Relaxed structures from a DFT study of Mn on In's site at the P core of the perfect 60° dislocation in InP (F-43m)

They can include metastable forms and reference structures, such as a clean host or a free molecule. Learned potentials proposed many of the starting structures, and made any amorphous part.

The defect in the dipole's cell (In287MnP288, charge +1, net moment 5 μB), relaxed in r2SCAN:
576
Lattice="19.6787 -20.5315 -0.9592 23.5939 20.5315 0.4259 0 0 16.707" pbc="T T T"
P 25.758 -0.474 -0.326
In 19.063 -2.977 -0.052
P 23.936 -3.85 -0.047
In 26.347 -2.991 -0.042
P 21.716 -7.259 0.126
P 29.093 -7.187 0.15
In 24.122 -6.41 0.101
P 16.718 -3.874 0.051
P 31.579 -3.568 0.101
In 12.077 -3.099 0.079
P 21.519 -17.536 0.206
In 23.971 -16.652 0.207
P 24.14 -14.088 0.226
In 26.584 -13.251 0.245
P 26.646 -10.667 0.202
In 21.783 -9.819 0.2
In 29.08 -9.799 0.233
In 16.918 -6.414 0.197
In 31.521 -6.224 0.202
In 16.813 -16.694 0.263
P 16.958 -14.141 0.328
In 19.35 -13.246 0.257
P 19.385 -10.689 0.253
In 14.64 -9.886 0.389
P 14.579 -7.359 0.401
In 34.208 -2.895 0.411
P 12.252 -10.723 0.528
In 9.852 -6.55 0.608
P 42.151 -0.472 0.579
In 37.48 0.43 0.613
P 7.44 -7.299 0.74
P 9.825 -4.022 0.726
P 35.008 -0.418 0.692
P 38.006 2.951 0.764
In 5.372 -2.929 0.909
In 33.45 4.059 0.938
In 35.861 7.291 0.883
P 33.444 6.566 0.996
P 6.149 -0.447 1.087
In 1.325 0.463 1.108
P 31.092 3.18 1.068
In 31.033 10.705 1.093
In 8.688 0.425 1.152
P 9.245 2.933 1.193
In 28.667 7.359 1.171
P 28.635 9.887 1.198
In 11.837 3.669 1.32
P 11.778 6.29 1.288
P 26.319 6.425 1.304
In 14.201 7.221 1.338
P 14.214 9.833 1.27
P 21.487 9.807 1.344
In 16.651 10.674 1.332
In 23.884 10.687 1.304
P 23.955 13.245 1.339
P 16.73 13.257 1.331
In 26.348 14.149 1.286
In 26.45 3.879 1.361
P 19.113 6.381 1.394
In 21.517 7.244 1.375
In 19.177 14.09 1.366
P 19.408 16.652 1.431
P 26.559 16.702 1.379
In 21.866 17.54 1.433
P 14.833 -0.548 1.478
P 16.846 2.95 1.47
P 24.109 2.959 1.479
In 19.256 3.815 1.489
In 17.203 0.395 1.644
P 22.164 -0.463 1.75
P 29.318 -0.421 1.727
In 24.528 0.428 1.729
In 22.668 -2.989 2.016
In 31.423 0.855 2.023
P 20.286 -3.851 2.055
P 27.681 -3.804 2.082
In 15.476 -2.978 2.099
In 30.122 -2.895 2.127
P 25.378 -7.246 2.202
In 20.494 -6.401 2.208
In 27.8 -6.382 2.222
P 17.944 -17.58 2.342
In 20.359 -16.663 2.3
P 20.529 -14.105 2.34
In 22.945 -13.234 2.316
P 22.997 -10.669 2.291
P 30.281 -10.716 2.337
In 18.197 -9.823 2.344
In 25.418 -9.82 2.285
P 18.115 -7.275 2.286
P 32.734 -7.16 2.314
P 13.151 -3.887 2.316
In 15.813 -13.254 2.427
In 13.346 -6.425 2.439
P 15.823 -10.718 2.463
In 35.208 -6.39 2.457
P 35.398 -3.811 2.506
In 11.05 -9.887 2.616
In 37.917 -2.997 2.566
P 11.011 -7.369 2.682
P 38.577 -0.49 2.694
In 41.031 0.422 2.676
In 34.05 0.677 2.82
In 6.295 -6.44 2.852
In 8.797 -3.146 2.897
In 36.952 3.914 2.865
P 6.402 -3.9 2.971
P 34.559 3.159 3.003
P 37.017 6.441 2.956
In 32.262 7.38 3.097
P 2.507 -0.434 3.166
In 4.992 0.453 3.189
P 5.497 2.99 3.241
In 29.918 4.049 3.168
P 29.873 6.559 3.246
P 32.224 9.896 3.165
P 9.583 -0.715 3.269
In 8.002 3.796 3.288
P 8.112 6.38 3.294
In 13.01 10.748 3.344
In 27.45 10.725 3.298
P 13.152 2.857 3.442
P 15.458 6.379 3.445
In 10.571 7.2 3.366
In 25.115 7.278 3.395
P 17.867 9.812 3.426
P 25.074 9.829 3.384
In 20.287 10.665 3.433
P 27.492 13.265 3.358
In 22.787 14.109 3.436
In 13.629 0.286 3.54
P 27.647 3.011 3.455
In 15.568 3.796 3.533
P 22.736 6.392 3.465
In 17.882 7.237 3.474
P 20.37 13.231 3.451
P 23.025 16.666 3.509
In 25.446 17.589 3.48
P 20.512 2.965 3.596
In 22.893 3.837 3.554
P 18.515 -0.454 3.776
In 20.897 0.422 3.792
In 28.076 0.5 3.777
P 25.758 -0.47 3.852
P 23.935 -3.846 4.129
In 19.033 -2.969 4.107
In 26.347 -2.988 4.134
P 16.685 -3.875 4.197
P 21.716 -7.256 4.302
P 29.094 -7.191 4.328
In 24.121 -6.406 4.276
P 31.578 -3.569 4.277
P 21.53 -17.54 4.378
In 16.813 -16.693 4.436
In 23.986 -16.669 4.375
P 24.146 -14.101 4.4
In 26.592 -13.268 4.421
In 19.349 -13.242 4.43
P 19.385 -10.685 4.428
P 26.649 -10.68 4.38
In 21.783 -9.816 4.375
In 29.082 -9.804 4.413
In 16.903 -6.414 4.365
In 31.521 -6.226 4.379
P 11.463 -0.643 4.439
P 16.96 -14.142 4.501
In 14.619 -9.837 4.535
P 14.538 -7.3 4.513
In 12.084 -3.105 4.521
In 34.206 -2.895 4.585
P 12.241 -10.7 4.688
P 42.178 -0.474 4.747
In 9.822 -6.605 4.8
In 37.474 0.431 4.784
P 7.413 -7.329 4.926
P 35.003 -0.418 4.866
P 38.006 2.95 4.938
P 9.817 -4.112 4.955
In 5.377 -2.938 5.087
In 33.451 4.066 5.112
In 35.859 7.311 5.051
P 31.094 3.183 5.243
P 33.444 6.573 5.168
P 6.093 -0.458 5.3
In 1.368 0.455 5.263
In 28.661 7.35 5.348
In 31.019 10.684 5.271
In 8.62 0.397 5.352
P 9.236 2.906 5.387
P 14.213 9.83 5.448
P 28.622 9.875 5.375
In 11.816 3.623 5.502
In 26.445 3.875 5.538
P 11.781 6.262 5.463
P 26.312 6.42 5.48
In 14.197 7.217 5.518
P 21.492 9.812 5.52
In 16.651 10.673 5.509
In 23.889 10.689 5.48
P 23.96 13.247 5.514
P 16.732 13.257 5.507
In 19.179 14.091 5.542
In 26.353 14.148 5.461
P 19.12 6.392 5.572
In 21.524 7.25 5.552
P 19.415 16.653 5.607
P 26.564 16.699 5.554
In 21.876 17.542 5.605
P 16.863 2.962 5.653
P 24.103 2.957 5.655
In 19.27 3.829 5.669
P 14.935 -0.534 5.751
In 17.283 0.415 5.848
P 22.143 -0.462 5.921
P 29.322 -0.42 5.902
In 24.512 0.424 5.902
P 20.269 -3.848 6.214
In 22.655 -2.988 6.186
In 31.424 0.859 6.203
P 27.683 -3.803 6.257
In 15.512 -3.006 6.286
In 30.124 -2.895 6.304
P 25.378 -7.245 6.375
In 20.486 -6.399 6.377
In 27.8 -6.381 6.397
P 17.945 -17.582 6.512
In 20.359 -16.662 6.466
P 20.528 -14.105 6.51
In 22.943 -13.232 6.481
P 22.996 -10.668 6.462
P 30.282 -10.731 6.514
In 18.191 -9.822 6.515
In 25.417 -9.818 6.455
P 18.105 -7.273 6.454
P 32.733 -7.165 6.491
In 15.809 -13.244 6.589
P 15.811 -10.704 6.605
In 13.368 -6.506 6.635
In 35.206 -6.392 6.633
P 13.23 -3.987 6.597
P 35.395 -3.813 6.68
In 37.913 -2.998 6.735
In 11.048 -9.91 6.8
In 41.026 0.422 6.83
P 11.013 -7.4 6.867
P 38.573 -0.492 6.861
In 6.287 -6.447 7.036
In 34.053 0.678 6.996
In 36.952 3.918 7.036
In 8.782 -3.168 7.082
P 37.015 6.446 7.122
P 6.385 -3.91 7.162
P 34.561 3.161 7.176
In 29.916 4.044 7.344
In 32.26 7.369 7.274
P 32.22 9.883 7.342
P 2.489 -0.435 7.359
In 4.969 0.451 7.391
P 5.491 2.986 7.427
P 29.869 6.553 7.422
P 9.547 -0.731 7.511
In 8 3.778 7.476
P 8.113 6.365 7.478
In 10.576 7.179 7.541
In 13.007 10.743 7.522
In 27.446 10.72 7.477
P 27.485 13.259 7.539
P 13.146 2.849 7.626
P 27.645 3.008 7.631
P 15.456 6.373 7.623
P 22.735 6.391 7.644
In 25.113 7.275 7.573
P 17.865 9.81 7.603
P 25.07 9.826 7.562
In 20.286 10.664 7.609
P 20.37 13.229 7.627
In 22.787 14.108 7.611
In 13.583 0.283 7.729
In 15.566 3.789 7.712
In 22.894 3.837 7.734
In 17.879 7.235 7.651
P 23.026 16.665 7.686
In 25.449 17.585 7.657
P 20.513 2.965 7.777
In 28.072 0.496 7.95
P 18.526 -0.456 7.989
P 25.754 -0.473 8.023
In 20.907 0.423 7.986
P 23.931 -3.848 8.297
In 19.057 -2.975 8.291
In 26.343 -2.99 8.307
In 24.118 -6.409 8.448
P 16.712 -3.878 8.393
P 21.517 -17.536 8.55
In 23.968 -16.647 8.542
In 21.78 -9.818 8.547
P 21.712 -7.258 8.471
P 29.094 -7.191 8.502
In 16.914 -6.421 8.548
P 31.579 -3.569 8.454
In 16.813 -16.694 8.606
P 24.138 -14.085 8.572
In 26.583 -13.252 8.587
In 19.348 -13.246 8.603
P 19.382 -10.689 8.598
P 26.646 -10.668 8.551
In 29.082 -9.804 8.585
In 31.521 -6.226 8.555
P 11.447 -0.678 8.636
P 16.956 -14.14 8.665
In 14.636 -9.889 8.713
P 14.57 -7.362 8.695
In 12.073 -3.134 8.706
In 34.209 -2.895 8.762
P 12.248 -10.725 8.866
P 42.135 -0.474 8.917
In 9.824 -6.626 8.979
P 35.009 -0.418 9.041
In 37.482 0.431 8.959
P 7.412 -7.342 9.104
P 9.808 -4.132 9.144
P 38.005 2.953 9.111
In 35.86 7.29 9.228
In 5.368 -2.938 9.273
In 33.45 4.056 9.288
P 33.443 6.562 9.344
In 1.302 0.467 9.42
P 31.093 3.174 9.417
In 31.016 10.672 9.448
P 6.085 -0.458 9.508
In 28.659 7.344 9.524
In 8.641 0.375 9.609
P 9.229 2.89 9.592
P 11.78 6.24 9.647
P 14.21 9.822 9.625
P 28.619 9.869 9.553
In 26.345 14.143 9.639
In 11.809 3.593 9.697
In 26.446 3.873 9.715
P 19.112 6.382 9.75
P 26.311 6.417 9.658
In 14.192 7.207 9.696
In 21.517 7.244 9.73
P 21.485 9.806 9.697
In 16.647 10.668 9.686
In 23.883 10.685 9.657
P 23.953 13.242 9.693
P 16.727 13.252 9.684
In 19.173 14.087 9.717
P 26.556 16.694 9.737
P 16.848 2.947 9.835
P 24.105 2.955 9.833
In 19.259 3.816 9.849
P 19.401 16.65 9.78
In 21.856 17.538 9.773
P 14.866 -0.545 9.994
In 17.242 0.395 10.042
P 22.159 -0.466 10.102
P 29.318 -0.424 10.076
In 24.524 0.424 10.081
P 20.29 -3.854 10.394
P 27.679 -3.805 10.431
In 22.671 -2.991 10.364
In 31.425 0.848 10.371
P 25.374 -7.244 10.55
In 15.532 -3.005 10.478
In 30.121 -2.897 10.479
In 20.355 -16.664 10.645
P 22.992 -10.667 10.64
In 25.413 -9.817 10.631
P 18.117 -7.283 10.633
In 20.495 -6.405 10.556
In 27.798 -6.382 10.571
P 17.94 -17.578 10.69
P 20.525 -14.106 10.688
In 22.939 -13.232 10.663
P 30.28 -10.727 10.688
In 18.198 -9.832 10.693
P 32.733 -7.165 10.667
P 13.271 -4.061 10.726
In 15.816 -13.267 10.768
P 15.824 -10.732 10.788
In 13.383 -6.58 10.799
In 35.205 -6.393 10.81
P 35.395 -3.813 10.858
In 37.914 -2.997 10.916
In 11.051 -9.942 10.974
P 11.016 -7.433 11.041
P 38.572 -0.491 11.043
In 41.025 0.424 11.02
In 6.283 -6.46 11.209
In 34.053 0.674 11.171
In 36.952 3.911 11.215
P 6.386 -3.921 11.34
In 8.794 -3.217 11.287
P 37.016 6.437 11.303
P 34.559 3.156 11.355
In 32.258 7.355 11.45
P 2.402 -0.43 11.513
In 4.835 0.492 11.5
In 29.917 4.035 11.52
P 32.218 9.868 11.517
P 5.465 3.003 11.59
In 7.973 3.822 11.643
P 8.1 6.396 11.644
P 29.867 6.543 11.598
In 10.57 7.186 11.711
In 25.111 7.272 11.75
P 25.065 9.823 11.739
In 13.007 10.742 11.698
In 27.442 10.715 11.654
P 27.479 13.255 11.716
P 13.123 2.821 11.845
P 27.644 3.003 11.808
P 15.445 6.36 11.804
P 22.732 6.389 11.821
In 17.871 7.225 11.83
P 17.858 9.801 11.78
In 20.279 10.657 11.786
P 20.359 13.223 11.803
In 22.774 14.102 11.786
In 25.407 17.582 11.817
P 9.558 -0.789 11.858
In 15.557 3.777 11.901
In 22.892 3.835 11.91
P 22.995 16.66 11.857
P 20.511 2.962 11.955
In 13.729 0.312 12.113
In 28.076 0.493 12.128
P 18.538 -0.462 12.158
P 25.758 -0.475 12.203
In 20.914 0.422 12.158
P 23.935 -3.85 12.48
In 19.077 -2.977 12.467
In 26.347 -2.992 12.486
In 24.12 -6.41 12.628
P 16.739 -3.891 12.563
P 31.578 -3.569 12.629
P 21.514 -17.536 12.732
In 23.965 -16.654 12.727
P 26.643 -10.665 12.729
In 21.781 -9.819 12.728
P 21.715 -7.259 12.653
P 29.092 -7.188 12.678
In 16.924 -6.434 12.726
In 31.52 -6.225 12.731
In 16.813 -16.695 12.791
P 24.137 -14.089 12.752
In 19.348 -13.247 12.784
In 26.579 -13.248 12.77
P 19.382 -10.69 12.781
In 29.079 -9.8 12.76
P 16.956 -14.142 12.854
In 14.644 -9.914 12.891
P 14.586 -7.391 12.872
In 12.133 -3.417 12.864
In 34.207 -2.895 12.939
P 11.531 -0.913 12.9
P 12.248 -10.728 13.052
P 42.145 -0.473 13.107
In 37.478 0.429 13.14
In 9.818 -6.701 13.158
P 35.005 -0.418 13.221
P 7.397 -7.368 13.278
P 9.806 -4.211 13.329
P 38.005 2.95 13.292
In 5.312 -2.944 13.413
In 35.86 7.287 13.41
In 33.451 4.056 13.467
P 33.442 6.561 13.525
P 5.888 -0.426 13.61
In 1.319 0.466 13.63
P 31.093 3.175 13.598
In 31.009 10.648 13.621
In 8.299 0.468 13.679
P 9.175 2.903 13.734
In 28.656 7.334 13.699
P 28.61 9.857 13.729
P 11.764 6.249 13.819
P 26.306 6.412 13.834
P 14.207 9.818 13.802
In 23.88 10.683 13.834
In 26.334 14.141 13.812
In 11.793 3.609 13.916
In 26.444 3.868 13.891
P 19.112 6.383 13.927
In 14.184 7.202 13.879
In 21.517 7.244 13.907
P 21.483 9.805 13.874
In 16.644 10.665 13.864
P 16.726 13.25 13.861
P 23.944 13.24 13.867
In 19.173 14.086 13.896
P 26.512 16.695 13.899
P 16.851 2.949 14.017
P 24.103 2.952 14.009
In 19.258 3.82 14.025
P 19.403 16.649 13.961
In 21.86 17.539 13.961
In 17.28 0.401 14.217
P 14.916 -0.51 14.284
P 22.158 -0.467 14.279
P 29.32 -0.423 14.256
In 24.523 0.421 14.257
In 22.668 -2.992 14.546
P 20.286 -3.854 14.582
P 27.681 -3.805 14.611
In 15.576 -2.98 14.632
In 31.425 0.852 14.556
P 25.377 -7.244 14.73
In 20.495 -6.405 14.737
In 27.799 -6.381 14.75
In 30.123 -2.897 14.657
In 20.356 -16.663 14.829
In 22.941 -13.232 14.843
P 22.994 -10.668 14.819
In 25.415 -9.817 14.812
P 18.116 -7.282 14.819
P 32.733 -7.161 14.843
P 17.941 -17.58 14.872
P 20.526 -14.105 14.869
P 30.278 -10.716 14.864
In 18.196 -9.831 14.875
P 13.369 -4.137 14.904
In 15.814 -13.257 14.956
P 15.818 -10.719 14.988
In 13.414 -6.646 14.996
In 35.206 -6.391 14.987
P 35.395 -3.812 15.036
In 37.913 -2.997 15.095
In 11.05 -9.941 15.164
P 11.027 -7.43 15.232
P 11.46 -0.75 15.225
P 38.572 -0.491 15.223
In 41.024 0.423 15.203
In 6.264 -6.479 15.378
In 8.675 -3.214 15.377
In 34.053 0.675 15.352
In 36.953 3.912 15.395
P 6.3 -3.941 15.484
P 34.56 3.158 15.534
P 37.017 6.439 15.485
In 32.258 7.36 15.631
P 9.338 -0.735 15.652
P 2.447 -0.431 15.72
In 29.916 4.04 15.699
P 32.217 9.874 15.698
In 4.901 0.482 15.767
P 5.471 3.003 15.779
In 7.975 3.818 15.818
P 8.102 6.395 15.826
P 29.867 6.549 15.776
In 27.438 10.707 15.831
In 10.567 7.2 15.886
In 25.111 7.27 15.927
P 25.063 9.819 15.916
In 13.008 10.747 15.873
P 27.464 13.245 15.888
P 13.1 2.759 16.001
P 27.645 3.006 15.985
P 15.443 6.346 15.976
P 22.733 6.389 15.997
In 17.865 7.219 16.005
P 17.859 9.798 15.957
In 20.279 10.657 15.964
P 20.363 13.224 15.981
In 22.779 14.105 15.967
P 23.01 16.663 16.042
In 25.428 17.585 16.016
P 20.514 2.962 16.129
In 15.504 3.747 16.069
In 22.894 3.835 16.086
Mn 13.587 0.331 16.154
P 18.548 -0.461 16.34
In 20.919 0.423 16.338
In 28.076 0.495 16.306
